{"formula": "Li₄NP₃Zn₄", "sg": "P4̄3m", "xc": "PET-OMAD-S (machine-learned potential)", "remark": "doubtful: the cell and its end members may not have kept one structure", "LiZnP–LiZnN mixing energy (F4̄3m endmembers as reference) [meV/atom]": 65.67}